According to r2SCAN+rVV10, the etch step (*N)2(*NH)Si(NH2) + HF(g) + HF(g) → (*N)(*NH)SiF(NH2) + *NH + HF(g) (HF breaking the Si-N back bond (to *N), with a second HF as the proton's relay) on a-Si₃N₄ with 4.3 NH₂/nm² and 4.3 NH/nm² (four-coordinate Si site, Si-N = 1.71/1.71/1.81/1.85 Å in the initial state, 1.81 Å bond dissociates, 1.16 nm² periodic cell) (remark: this method missed its lab check on barriers; a higher saddle may lie on the way; a lower adsorbed state, with the proton already passed, may exist; a proton is already shared or passed in the adsorbed state; its edge-sharing tetrahedra may be unusually reactive; one patch of a glass that a learned potential made; one site of one small amorphous model; the surface is metastable, as it has a lower form) has an activation energy Ea with respect to the adsorbed reactant state of 1.44 eV.
At the RPBE//r2SCAN+rVV10 level, the etch step *Al + *NH2 + HF(g) → *Al-F + NH3(g) (HF turning NH2 into NH3) on AlN(10-10) surface with one NH₂ on every surface Al atom and one H on every surface N atom (cell area 0.93 nm²) (remark: not checked against measurements; a higher saddle may lie on the way; the saddle covers only a later part of the step) shows an Ea from the start of the path of 0.64 eV and a transition-state energy relative to the separated reactants of -0.04 eV.